cubic BaSnO₃ (100) with a cubic TiN (100) overlayer was studied in r²SCAN+rVV10 (remark: this method failed a lab check: work of separation), where its ideal work of separation equals 2.72 J/m^2.
Fm-3m Al(110) on F-43m BP(110) was studied in r²SCAN+rVV10 (remark: this method failed a lab check: work of separation), where its ideal work of separation equals 1.69 J/m^2.
Pnma LaInO3(110) on Cm AlGa3N4(010) [wurtzite (11-20)] was studied in r²SCAN+rVV10, where its ideal work of separation equals 2.15 J/m^2, its minimum atom–atom distance between film and substrate equals 1.76 Å and its interface dipole equals -1.59 eV.
Within r²SCAN+rVV10, tetragonal TiSb₂ (101) with a trigonal TiTe₂ (0001) overlayer is found to have an ideal work of separation of 0.645 J/m^2, a minimum atom–atom distance between film and substrate of 2.87 Å and a V_CPD of 0.737 eV.
cubic LuMg (100) with a cubic YZn (110) overlayer was studied in r²SCAN+rVV10, where its ideal work of separation equals 2.13 J/m^2, its minimum atom–atom distance between film and substrate equals 2.79 Å and its V_CPD equals 0.536 eV.
Within r²SCAN+rVV10, the interface between Mo (110) and ScPO₄ (100) (remark: this method failed a lab check: a work of adhesion's change between two substrates) is found to have an ideal work of separation of 1.07 J/m^2, a work of adhesion (capped at twice the metal surface energy) of 1.07 J/m^2 and a contact angle of 133 °.
hexagonal SrIn₂P₂ (0001) with a trigonal MgI₂ (0001) overlayer was studied in r²SCAN+rVV10, where its ideal work of separation equals 0.440 J/m^2, its minimum atom–atom distance between film and substrate equals 3.74 Å and its interface dipole equals -0.474 eV.
Within r²SCAN+rVV10, orthorhombic GeF₂ (011) with a cubic BaF₂ (110) overlayer is found to have an ideal work of separation of 0.564 J/m^2, a minimum atom–atom distance between film and substrate of 1.91 Å and an interface dipole of -1.56 eV.
Within r²SCAN+rVV10, zircon-type CaCrO₄ (100) with a cubic BaF₂ (111) overlayer is found to have an ideal work of separation of 0.667 J/m^2, a minimum atom–atom distance between film and substrate of 2.16 Å and an interface dipole of 0.123 eV.
Within r²SCAN+rVV10, cubic SrSe (100) with a cubic Li₂Se (111) overlayer is found to have an ideal work of separation of 0.424 J/m^2, a minimum atom–atom distance between film and substrate of 2.58 Å and an interface dipole of -0.0158 eV.
monoclinic ZrS₃ (001) with a body-centered tetragonal In (110) overlayer was studied in r²SCAN+rVV10 (remark: this method failed a lab check: work of separation), where its ideal work of separation equals 0.409 J/m^2.
tetragonal Cu₂CdGeSe₄ (001) with a tetragonal PbClF (001) overlayer was studied in r²SCAN+rVV10, where its ideal work of separation equals 0.421 J/m^2, its minimum atom–atom distance between film and substrate equals 2.68 Å and its interface dipole equals 0.189 eV.